Simulation summary

Formula & System & Functional & Remark & Result \\
\hline
monoclinic ZrO2 & point defect Fe_{i}, within the relaxation time approximation at 300 K, 1 × 10^20 defects per cm^3, each with charge +3 and 3 unpaired electrons, no scattering by free carriers & r2SCAN + T-matrix and Boltzmann transport & this method missed its lab check on dopants that give free carriers; the defect's scattering is probably a little low; leaves out scattering by the defect's spin or reorientation; the host's anharmonic force constants fit less well than usual & ν at 50% cumulative κL 2.7 THz; phonon mean-free-path threshold below which 50% of heat conduction occurs 24 nm \\
α-quartz SiO2 & P_{Si}-V_{Si} pair, total magnetic moment 1 μB for q = 0 and 0 μB for q = -1, metastable configuration at q = -1 & HSE06 & - & offset ΔQ of the potential energy curve minima for charge states 0 and -1 6.88 amu^½ Å; maximum ionic displacement between the 0 and -1 charge states 1.00 Å \\